rhombohedral SiO2 (space group R-3m, rhombohedral), (0001) surface plane; DFT (r2SCAN); surface energy per unit area: 0.01 J/m² [observed: SiO2 (amorphous): mean surface energy 0.26 J/m² (296 K, total surface energy (enthalpy), heat of solution)]
calcium sulfide (100) grown on magnesium stannide (110), coincidence cell 2; r²SCAN+rVV10 with HSE06 band edges; valence band offset ΔEv (positive if lower in the substrate): -2.94 eV; conduction band offset ΔEc (positive if lower in the substrate): 0.416 eV
hexagonal Ti2GaN (space group P6_3/mmc, hexagonal), partner: MgO(001); r²SCAN+rVV10; adhesion energy per unit area on MgO(001) at the r²SCAN+rVV10 level: 1.34 J/m²; adhesion-to-cohesion ratio for contact with MgO(001) at the r²SCAN-rVV10 level: 0.28
tetragonal Mg(BF4)2 (space group P4/nnc, tetragonal); DFT (r2SCAN); shear modulus: 18 GPa; modulus of elasticity in tension: 47 GPa
CoGa3(111)/hexagonal boron nitride (0001) interface; r²SCAN+rVV10 with HSE06 band edges (remark: this method failed a lab check: a barrier's change between two metals on one substrate); Ec − EF at the interface: 2.96 eV; EF − Ev at the interface: 2.56 eV
P63mc PbI2(0001) [4H polytype] on Pnma SnSe(100); r²SCAN+rVV10 with HSE06 band edges; valence band offset ΔEv (positive if lower in the substrate): -1.80 eV; conduction band offset ΔEc (positive if lower in the substrate): -0.583 eV
1L-SnSe in contact with tantalum disulfide; r²SCAN+rVV10; work of separation without relaxation: 0.441 J/m²; interlayer distance: 3.06 angstrom; work function Φ of the contact: 6.11 eV; change in vacuum level upon adsorption of the 2D material: -1.20 eV
Fm-3m Ag(111) on P4/mmm TiAl(101); r²SCAN+rVV10; work of separation per unit area: 2.83 J/m²; shortest nearest-neighbour distance across the interface: 2.78 angstrom; Φ(film) − Φ(substrate): 0.208 eV